DFT results

gaseous In(CH2tBu)Cl2, name: dichloro(neopentyl)indium by ωB97M-V//ωB97X-D3(BJ) (remark: the ion is at best metastable) -> ΔE_relax (cation, neutral geometry → cation geometry) -0.85 eV
gaseous AlF3(thf), name: trifluoro(tetrahydrofuran)aluminium by ωB97M-V//ωB97X-D3(BJ) -> negative of the cation's reorganisation energy from the neutral geometry (cation fragments into a loose complex) -1.07 eV